{"formula": "ZrO2 (polar orthorhombic Pca2₁) doped with Nd on 6.25% of the cation sublattice and charge-balanced by vacancies on 1.56% of O sites", "case": "(111) film, 0% biaxial strain, Zr30Nd2O63 SQS cell, homogeneous polarization switching with polar and spacer layers interchanged", "xc": "r2SCAN meta-GGA", "remark": "the same calculation in r2SCAN+rVV10 missed its lab check; real films switch at far lower fields", "intrinsic coercive field from max. dE/dP along the path, forward switching [MV/cm]": 7.8, "intrinsic switching field from the maximum slope of the energy path, backward [MV/cm]": 3.5}
{"formula": "wurtzite GaN", "sg": "P63mc", "case": "In on Ga's site next to Li on Ga's site, charge 0, spin 1, about C1 symmetry, nucleus: N with 3 Ga at 1.94 to 1.96 Å and 1 Li at 2.26 Å, with the most spin", "xc": "HSE06 hybrid DFT", "integrated p spin density inside the atomic PAW sphere [electrons]": 0.499}
{"formula": "reaction Ru(cyclo[C(CH2CH3)CCHCHCH])(dmpd)* → Ru(dmpd)* + cyclo[C(CH2CH3)CCHCHCH]* on Ru(10-15)", "case": "dmpd: 2,4-dimethylpentadienyl", "xc": "harmonic transition-state theory on rev-vdW-DF2", "remark": "this method missed its lab check on barriers; an adsorbate's ring lies on the surface, and has nearly left its metal", "log10 k_f(200 °C) in s⁻¹": 3.3, "log10 k_f(300 °C) in s⁻¹": 5.1, "log10 k_f(400 °C) in s⁻¹": 6.4}
{"formula": "monoclinic hafnia", "sg": "P21/c, no. 14", "case": "P_O defect, 3-fold O site, q = +1, relaxed to an off-site P_i–V_O-like geometry, no phonon–carrier scattering, defect density 1e20 cm⁻³", "xc": "HSE06 (partly with r2SCAN force constants) + T-matrix and Boltzmann transport", "remark": "the same calculation in r2SCAN missed its lab check on dopants that give free carriers; the host's anharmonic force constants fit less well than usual", "mean phonon-defect scattering rate at 1.5 THz (mass perturbation only) [ns⁻¹]": 0.0088, "mean phonon-defect scattering rate at 2 THz (mass perturbation only) [ns⁻¹]": 0.028, "mean phonon-defect scattering rate at 3 THz (mass perturbation only) [ns⁻¹]": 0.19, "mean phonon-defect scattering rate at 4 THz (mass perturbation only) [ns⁻¹]": 1.9, "mean phonon-defect scattering rate at 6 THz (mass perturbation only) [ns⁻¹]": 15, "mean phonon-defect scattering rate at 8 THz (mass perturbation only) [ns⁻¹]": 25}
{"formula": "NiAl (nickel monoaluminide)", "sg": "Pm-3m, no. 221", "case": "I_i defect, other low-lying configuration, I substitutes for an Al that moves to an Ni site, 8 Ni and 7 Al neighbours, Ni atoms off ideal positions, 0.19 Å from the nearest ideal Al site", "xc": "r2SCAN meta-GGA", "partial charge on iodine from Bader analysis [e]": -0.33, "volume of the I atom's Bader basin [Å^3]": 19.8}
{"formula": "N2H4 adsorbed on the Mo(110) surface with 2.3 preadsorbed EtCp ligands per nm²", "case": "periodic surface cell of 1.75 square nanometres", "xc": "rev-vdW-DF2", "q_ads (Bader) [e]": 0.02, "adsorbate-induced work function change [eV]": -0.18, "upper end of the adsorbate's harmonic vibrational spectrum [cm^-1]": 3349}
{"formula": "N DB with three Ga back bonds near the HfO2/(0001) GaN interface", "case": "distance from interface 2 1.3 Å, within GaN, (000-1) N-face in contact with HfO2", "xc": "HISS", "remark": "one site in one model; the same calculation in HSE06 failed its lab check on Si and SiC", "defect transition level (0/-1) above E_V of GaN [eV]": 1.63}
{"formula": "hydroxylated α-cristobalite SiO2(101) (single silanols, 4.9 OH/nm²)", "case": "reaction O-AlCl2* + N2H4 → O-AlCl(NHNH2)* + HCl (co-reactant's ligand exchange; following O-H* + AlCl3 → O-AlCl2* + HCl; the grafted Al is bonded to one O and one OH of the surface), computational cell spanning 1.63 nm^2", "xc": "RPBE//r2SCAN+rVV10", "remark": "not checked against measurements", "reaction energy after byproduct desorption, relative to the separated reactants [eV]": 0.81, "ΔE from infinitely separated reactants to infinitely separated products for the best of the sites tested [eV]": 0.69}